Computed values

CHCHCCCHCHC(ads) → CCHCHC(ads) + CHCHC(ads) on Ir(211) was studied in RPBE//rev-vdW-DF2 (remark: not checked against measurements), where its reaction energy (each species adsorbed separately) equals -0.84 eV.
The reaction RuO4 → RuO4* (between the inhibitors) at a full inhibitor layer of CF3COOH (bound by CF3COOH → C2O2F3* + ½ H2; 6.3 per nm²), less one molecule per cell, on bare Ru(0001) slab (1.57 nm² supercell) was studied in optB88-vdW//r2SCAN+rVV10 (remark: not checked against measurements; the inhibitors move aside, over an unknown barrier), where its reaction energy (from the separated reactants to the adsorbed products) equals -3.84 eV.
Within ωB97M-V//r2SCAN+rVV10 with a CCSD(T) cluster correction, the reaction NH2* + BuSH → SBu* + NH3 (BuSH = butanethiol) on α-cristobalite SiO2(101) with 4.9 NH2 per nm² (1.63 nm² cell) (remark: not checked against measurements; the slab has a lower form; the surface is metastable, as it has a lower form) is found to have a reaction energy (from the separated reactants to the separated products) of 0.00 eV.
the reaction Ta(HN(CH3)2)(NH2)* → Ta(NH2)* + HN(CH3)2* on N-terminated ε-TaN(10-11) was studied in RPBE//rev-vdW-DF2 (remark: this method puts whole depositions too far uphill), where its reaction energy (each species adsorbed separately) equals -0.04 eV.
The reaction Ta(NMe2)5 → Ta(NMe2)4* + NMe2* (Ta(NMe2)5 = pentakis(dimethylamido)tantalum) at a full inhibitor layer of butanethiol (bound by BuSH → C4H9* + S* + ½ H2; 2.7 per nm²), less one molecule per cell, on bare W(110) slab (1.48 nm² supercell) was studied in optB88-vdW//r2SCAN+rVV10 (remark: not checked against measurements; a product has no bond to the surface, and might desorb; the inhibitors move aside, over an unknown barrier), where its reaction energy (from the separated reactants to the adsorbed products) equals -1.00 eV.
Within rev-vdW-DF2, the reaction Si(CH3)2(N(CH3)2)* → N(CH3)2* + Si(CH3)2* on Mo(110) (remark: not checked against measurements) is found to have a reaction energy (each species adsorbed separately) of -0.05 eV.
The reaction O-H* + O-MoO2Cl* → (O)2MoO2* + HCl (later ligand exchange; following O-H* + MoO2Cl2 → O-MoO2Cl* + HCl; the grafted Mo is bonded to one O and one OH of the surface) on amorphous InGaZnO4 with 6.9 OH per nm² (1.16 nm² cell) was studied in r2SCAN+rVV10 (remark: not checked against measurements; one patch of a glass that a learned potential made), where its reaction energy (to the separated products) equals 1.03 eV, its reaction energy (to the adsorbed products, before desorption) equals 0.54 eV and its desorption energy of the gaseous product equals 0.49 eV.
Within r2SCAN+rVV10//rev-vdW-DF2, H loss from SiHN(C(CH₃)(NCH₃))(CH₃)* to give SiN(C(CH₃)(NCH₃))(CH₃)* + H* on the Ni-terminated (100) facet of δ-Ni₂Si (axis order b < a < c) (remark: not checked against measurements; the surface itself rearranges) is found to have a reaction energy (each species adsorbed separately) of 0.31 eV.
The reaction Cl* + H* → HCl(g) (recombinative desorption) at two neighbouring top atoms (C-Cl and C-H) on otherwise H-covered 4H-SiC(000-1) (0.98 nm² cell) was studied in rev-vdW-DF2//r2SCAN+rVV10 (remark: not checked against measurements; its electronic state is in doubt), where its reaction energy (to the adsorbed products, before desorption) equals 3.43 eV and its desorption energy of the gaseous product equals 0.18 eV.
Within optB88-vdW//rev-vdW-DF2, Al(CH₃)F* → AlF* + CH₃* on Al-terminated RuAl(100) (remark: this method puts whole depositions too far uphill) is found to have a reaction energy (each species adsorbed separately) of 0.39 eV.
Within RPBE//rev-vdW-DF2, the reaction Ti(CH3CH(CH3)O)2(NH)* + H* → Ti(CH3CH(CH3)O)(NH)* + CH3CH(CH3)OH* on N/Ti-terminated TiN(100) (remark: this method puts whole depositions too far uphill) is found to have a reaction energy (each species adsorbed separately) of 1.19 eV.
the reaction CpH* → (Cp)* + H* on Rh(111) was studied in r2SCAN+rVV10//rev-vdW-DF2 (remark: not checked against measurements; the slab's lower magnetic state isn't used), where its reaction energy (each species adsorbed separately) equals -0.73 eV.